Calculated properties

formula, symmetry, case, method, remark, result
F2 Ga2 Mo1 O8 W1, P4̄m2, -, r2SCAN meta-GGA, -, orientationally averaged effective hole mass (harmonic average) 2.256 m₀; frequency of the highest optical mode at Γ in the computed cell 1025 cm⁻¹
Al1 Lu1 O6 Y2, R3̄, +2% isotropic strain within the (101̄0) plane, DFT (PBEsol), without LO-TO splitting, highest-frequency Γ mode without LO–TO splitting 653 cm⁻¹
As1 La2 Sb1, R3̄m, -, DFT (PBEsol), -, C13 49.17 GPa; C33 94.77 GPa; C44 53.74 GPa; Poisson's ratio from the Hill-averaged bulk and shear moduli 0.265; polycrystalline longitudinal elastic wave velocity vl 4.178 km/s; vt (polycrystal) 2.364 km/s
Ca1 O6 Sc2 Zr1, R3, [112̄0]–[0001] shear strain: +3.6%, r2SCAN meta-GGA, -, mean distance to the closest neighbouring atom 2.077 angstrom; shortest O–X distance (X in the first shell) 2.030 angstrom; maximum first-shell O–neighbour separation r_max 2.510 angstrom
Mg2 Se1 Te1, P4/nmm, superlattice with 4/4 periodicity, DFT (PBEsol), -, theoretical bandgap 0.77 eV
Cd1 Pb2 S5 Sn2, R3̄m, -, DFT-LDA, doubtful: it includes the strain energy of another functional's geometry, formation energy -0.53 eV atom⁻¹
Bi1 Li2 Rb1, Fm3̄m, -, PET-OMAD-S (machine-learned potential), -, K0 21 GPa
Al4NAs2Sb, I-42m, at 0.5 GPa, r2SCAN meta-GGA, -, theoretical bandgap 1.13 eV
Ca1 Sb1 Sr1, I4/mmm, external pressure of 4 GPa, MACE-MPA-0+D3(BJ) (machine-learned potential), without LO-TO splitting, highest-frequency Γ mode without LO–TO splitting 235 cm⁻¹
S5 Sn4 Te3, P3m1, -, DFT-LDA, -, mean density of states in a window of roughly ±0.4 eV centred on EF 0.390 states/eV per atom
Ba2 In1 Sn3, Cm, -, DFT (PBEsol), -, polycrystalline longitudinal elastic wave velocity vl 2.947 km/s; vt (polycrystal) 1.551 km/s; Debye characteristic temperature from elastic data 162.6 K
Al1 Y1 Zr1, P4/nmm, -, HSE12s+SOC, -, mean atomic volume 25.1 Å3/atom
Ni1 Si1 Ta1, F4̄3m, external pressure of 10 GPa, DFT (PBEsol), -, frequency of the lowest Γ-point optical mode (negative values denote imaginary frequencies) 260.4 cm⁻¹; electron-phonon coupling constant λ 1.043; 300 K electron mean free path 1.833 nm
Cd3 Pd1, I4/mmm, -, rSCAN, -, mean density of states in a window of roughly ±0.2 eV centred on EF 0.299 states/eV per atom; Fermi velocity averaged over the Fermi surface 10.67 10⁵ m/s
Cs3AgBr4, Pm-3m, -, PET-OMAD-S (machine-learned potential), -, G_VRH 6.26 GPa; Hill Young's modulus EH 16.61 GPa; frequency of the highest optical mode at Γ in the computed cell 108.0 cm⁻¹; Poisson's ratio from the Hill-averaged bulk and shear moduli 0.327; polycrystalline longitudinal elastic wave velocity vl 2.412 km/s; vt (polycrystal) 1.223 km/s
Br1 Cl3 Cs1 O1 V1, P1, -, DFT (PBEsol), -, formation energy -1.64 eV atom⁻¹